1. Pd₄Se₅S₃ (space group R3, no. 146): SevenNet-0 (machine-learned potential) elastic Debye temperature 128.0 K
2. TaZr₃Si₄ (space group Pm, no. 6): MACE-MPA-0 (machine-learned potential) elastic Debye temperature 500.5 K